Σ17 (223)[1-10] symmetric tilt boundary of a diamond-cubic germanium bicrystal / r2SCAN (remark: a lower structure may exist; may depend on the cell's size) / minimum Ge-Ge distance 2.37 Å